Computed values

crystal  space group  case  theory  remark  total energy minus that of the P6̄m2 configuration in which 30% of pairs are unlike [meV/atom]
ScTaSbP  P-6m2  P-6m2 order with 5% unlike pairs  DFT (PBE)  doubtful: it includes the strain energy of another functional's geometry  7.455
Ga2TeSe  P-3m1  P-3m1 order with 10% unlike pairs  SevenNet-l3i5+D3(BJ) (machine-learned potential)  -  -5.706
hexagonal WSSe  P6̄m2  P6̄m2 atomic arrangement with 35% mixed pairs  PBE+D3(BJ)  -  -1.282
NbSeTe  P-3m1  -  PET-OMat-S (machine-learned potential)  doubtful: it includes the strain energy of another functional's geometry  -17.58
hexagonal MoSSe  P6̄m2  P6̄m2 atomic arrangement with 5% mixed pairs  LAK  doubtful: it includes the strain energy of another functional's geometry  -0.962